## zinc cadmium oxide (Zn3CdO4) (space group P-43m)
AM05 results
remark: doubtful: it includes the strain energy of another functional's geometry
energy of mixing ΔE_mix (reference states: ZnO and CdO, both in space group F-43m): 23.29 meV per atom